## Ru(acac)2(CO)2* ⟶ Ru(acac)2(CO)* + CO* over Ru(10-15) at a precoverage of 5.9 O nm⁻², 1.69 nm² cell, acac: acetylacetonate
optB88-vdW//rev-vdW-DF2 results
remark: the same calculation in rev-vdW-DF2 missed its lab check on clean surfaces' barriers; the layer rearranges into a higher form than its reference, and a lower one may exist; the search may have missed a lower arrangement of the layer
energy barrier for the surface reaction from the adsorbed initial state: 0.06 eV

## reaction Rh(C2H4)2(Cp)* → Rh(C2H4)(Cp)* + C2H4* on Rh(211) precovered with 1.7 (Cp) per nm², in-plane cell area 1.78 nm²
rev-vdW-DF2 results
remark: this method missed its lab check on clean surfaces' barriers; the layer rearranges into a higher form than its reference, and a lower one may exist; an adsorbate's ring lies on the surface, and has nearly left its metal; an adsorbed state may be short-lived; the search may have missed a lower arrangement of the layer
energy barrier for the surface reaction from the adsorbed initial state: 0.01 eV

## CO2* → CO* + O* step on an Ir(211) surface pre-dosed with 7.3 CO per nm², in-plane cell area 1.09 nm²
rev-vdW-DF2 results
remark: this method missed its lab check on clean surfaces' barriers; the layer rearranges into a lower form than its reference; the layer has a lower arrangement that the search missed; the barrier may be too high, as the path starts above the reactants' lowest state; counts from the reactant's rearranged layer
energy barrier for the surface reaction from the adsorbed initial state: 0.90 eV